Simulation summary

vacuum-separated ZrO2 (-111) slab containing 6 cation layers and constructed from the monoclinic structure (space group P21/c), adsorbate-free, 2 Sm substituted for Zr and 1 O removed per 44 Å² cell, Sm at the film center
functional: r2SCAN+rVV10
remark: not checked against measurements
samarium dissolution energy (bixbyite Sm2O3 in, monoclinic ZrO2 out): 0.715 eV per Sm
abs. change in face-to-face E_vac offset (doped vs. undoped): 0.51 eV